## α-cristobalite SiO2(101) surface with 4.9 single silanol groups/nm², reaction O-ZrCl(OH)2* + H2O → O-Zr(OH)3* + HCl (co-reactant's ligand exchange; following O-H* + ZrCl4 → O-ZrCl3* + HCl and then O-ZrCl3* + H2O → O-ZrCl2(OH)* + HCl and then O-ZrCl2(OH)* + H2O → O-ZrCl(OH)2* + HCl; the grafted Zr is bonded to one O and one OH of the surface), 1.63 nm² cell
rev-vdW-DF2//r2SCAN+rVV10 results
remark: r2SCAN+rVV10 missed its lab check on barriers; the saddle may be that of another motion
transition-state energy above the adsorbed reactants: 0.76 eV
energy of the transition state with respect to the infinitely separated reactants: 0.07 eV
E_a,rev (from adsorbed products): 0.09 eV
overall energy barrier including desorption (largest rise from any state to a subsequent one): 1.03 eV